{"compound": "CsKTl₂O₂", "space_group": "P1̄, No. 2", "method": "DFT (r2SCAN)", "ε_s": 10.0}
{"compound": "Ca2AsCl", "space_group": "P3m1", "method": "MS2", "computed energy gap [eV]": 2.03}
{"compound": "CrTiN₂", "space_group": "P4/mmm, No. 123", "system": "C(N) defect (next to 2 Cr and 4 Ti), site fraction 1/16", "method": "DFT (PBE)", "lattice constant a [Å]": 2.981, "cell parameter along the c axis [Å]": 4.181, "average distance from the dopant site to its 6 nearest neighbors [Å]": 2.086, "ΔV_atom/V_atom [%]": 0.352}
{"compound": "RuO₂", "system": "(100)-cut slab, thickness ~9 Å, Se replacing the outermost O atoms", "method": "r²SCAN+rVV10", "electronic DOS in a window of about ±0.2 eV centered on the Fermi energy [states/eV per atom]": 0.537}
{"compound": "NbW2CrP2", "space_group": "P4mm", "system": "Hf substituting for Nb, 1 in 4", "method": "DFT (PBE)", "lattice constant a [Å]": 3.198, "cell parameter along the c axis [Å]": 8.667, "ΔV_atom/V_atom [%]": 1.067}
{"compound": "MnCoSi", "space_group": "Pnma, No. 62", "system": "(100)-oriented surface, slab thickness = 8.4 Å", "method": "BLYP", "net magnetic moment μ [μB/atom]": 1.25}
{"compound": "Hg₆ZnSeTe₆", "space_group": "R3m, No. 160", "method": "MACE-MPA-0 (machine-learned potential)", "bulk modulus B [GPa]": 37}
{"compound": "Li2TaSbO6", "space_group": "R3", "system": "neutral O vacancy (site 2 of 2), 40-atom cell", "method": "DFT (LDA)", "mean radial displacement of the defect's first coordination shell (positive outward) [Å]": 0.046, "maximum host-atom displacement Δr_max [Å]": 0.424}
{"compound": "Al₅BN₆", "space_group": "R3, No. 146", "system": "Si(B) defect, site fraction 1/4", "method": "PET-OMat-S (machine-learned potential)", "ΔE_sub [eV]": -1.12}
{"compound": "Pt2AgZn", "space_group": "P4/mmm", "system": "(110) surface, 4.0 Å film", "method": "DFT (r2SCAN)", "remark": "doubtful: it includes the strain energy of another functional's geometry", "E_surf [J/m^2]": 1.67}
{"compound": "In₂GaTe₃", "space_group": "Immm, No. 71", "system": "(100)-oriented surface, slab thickness = 8.7 Å", "method": "DFT (LDA)", "electronic DOS in a window of about ±0.2 eV centered on the Fermi energy [states/eV per atom]": 0.428}
{"compound": "rhombohedral BiFeO3", "space_group": "R3c", "system": "neutral Bi-on-Fe antisite, 30-atom cell", "method": "DFT (r2SCAN)", "mean radial displacement of the defect's first coordination shell (positive outward) [Å]": 0.240, "maximum host-atom displacement Δr_max [Å]": 0.301}
{"compound": "4H-SnS2", "space_group": "P63mc", "system": "sheet, 5 layers", "experiment": "SnS2 (P-3m1): ionisation energy 6.44 eV (single crystal, 300 K, slight surface contamination, possible band bending, XPS)", "method": "r²SCAN+rVV10", "remark": "doubtful", "ionization potential (IP) [eV]": 6.89}
{"compound": "SrPtSi", "space_group": "P2₁3, No. 198", "system": "La(Sr) defect, site fraction 1/8", "method": "DFT (PBEsol)", "electronic DOS in a window of about ±0.4 eV centered on the Fermi energy [states/eV per atom]": 0.293}
{"compound": "scheelite HfGeO₄", "system": "(001)-oriented surface, slab thickness = 5.3 Å", "method": "PBE0@PBE", "computed energy gap [eV]": 5.85}
{"compound": "Hf₃Zr₃N₄O₆", "space_group": "Cm, No. 8", "system": "C(N) defect (site 4 of 4), site fraction 1/8", "method": "DFT (PBEsol)", "computed largest energy gap near the Fermi level [eV]": 1.996, "computed HOMO-LUMO energy gap ΔE_HL [eV]": 0.100}